atomic Mo adsorbed on Mo(110) was studied in rev-vdW-DF2, where its shortest bond from adsorbate Mo to surface Mo equals 2.39 Å.
MoO(NH₂)Cl₂ adsorbed on the Mo/N-terminated (001) surface of β-Mo₂N was studied in rev-vdW-DF2, where its shortest bond from adsorbate Mo to surface Mo equals 2.78 Å, its closest Cl(ads)–Mo(surf) contact equals 2.48 Å, its closest N(ads)–Mo(surf) contact equals 2.12 Å, its closest O(ads)–Mo(surf) contact equals 2.02 Å, its length of the longest Mo-Cl bond within the adsorbed species equals 2.48 Å and its Mo–N bond length in the adsorbate equals 2.11 Å.